{"formula": "LuH2Cl", "sg": "P6/mmm", "xc": "PET-OMAD-S (machine-learned potential)", "shear modulus (Hill average) [GPa]": 25.59, "Young's modulus (Hill average) [GPa]": 68.02, "elastic constant C11 [GPa]": 132.8, "elastic constant C12 [GPa]": 44.31, "elastic constant C13 [GPa]": -4.01, "elastic constant C33 [GPa]": 268.3}
{"formula": "Al6N5As", "sg": "P3m1", "xc": "SevenNet-0 (machine-learned potential)", "remark": "doubtful: it relaxed to a cell whose proportions differ from the given one's by over 8%", "shear modulus (Hill average) [GPa]": 63.55, "Young's modulus (Hill average) [GPa]": 167.6, "elastic constant C11 [GPa]": 245.6, "elastic constant C12 [GPa]": 102.5, "elastic constant C13 [GPa]": 101.0, "elastic constant C33 [GPa]": 284.9}